DFT results

IrSbTe (P2_13), -1% equibiaxial strain in (111) by r²SCANh => computed energy gap 1.4 eV
Nb4Mo8IrRh3 (Cm), -3% equibiaxial strain in (001) by r2SCAN => unit-cell parameter a 9.751 Å, cell length b 9.721 Å, lattice constant c 7.048 Å, crystal density 11.18 g/cc, average nearest-neighbour interatomic distance 2.525 Å, minimum first-shell distance around Mo 2.408 Å
ordered Cd0.875Hg0.125Se0.875Te0.125 (P3m1) by Stillinger-Weber (force field) => B0 51 GPa
Ba2CaSb2 (P-3m1) by LDA => V/N 38 Å³/atom
SrAgAs (Immm) by HSE06 (remark: doubtful: the gap is so narrow that the bands may be inverted) => conduction-band effective mass 0.15 mₑ
ordered InZrSe1.5S1.5 (Pm), +3% (001) biaxial strain, out-of-plane dimension fixed by HSE06 => density of states within about 0.2 eV of the Fermi energy 0.585 states/eV per atom, strain energy 9.678 meV per atom, average in-plane stress (tensile positive) 0.578 GPa
TiPdSi2 (Pmmm) by PET-OMat-S (machine-learned potential) => lowest zone-center optical phonon frequency (negative if imaginary) 81.43 cm⁻¹
NbZr2C2 (Immm) by AM05 => density of states within about 0.2 eV of the Fermi energy 0.500 states/eV per atom